[r²SCAN] MoNiN2 (P63/mmc, No. 194): mean atomic volume = 9 Å³ per atom
[GGA-PBE] Ni2VAl (Fm-3m): magnetic moment per atom = 0.0 μB per atom